DFT results

crystal & space group & case & theory & remark & ¹⁷O HFC principal value A_ii (lowest in magnitude) [MHz] & ¹⁷O principal hyperfine coupling constant (middle by magnitude) [MHz] & largest-magnitude principal value of the ¹⁷O hyperfine tensor [MHz] & core-polarization contribution to the ¹⁷O isotropic hyperfine coupling constant [MHz] \\
\hline
monoclinic HfO2 & P21/c & Co on Hf's site, charge +1, spin 1, about C1 symmetry, nucleus: O with 3 Hf at 2.04 to 2.17 Å, 4.01 Å from the atom with the most spin & HSE06 & a lower, rearranged state exists; the ground state is unsure & -0.46 & -0.63 & -10.9 & 2.76 \\